First-principles data

[HSE06 hybrid DFT] Ge1 Nb1 Ta1 (I4mm), on the lattice of TaNbSn: DOS within ~0.2 eV of EF = 0.338 states/eV per atom, average Fermi velocity = 6.145 10⁵ m/s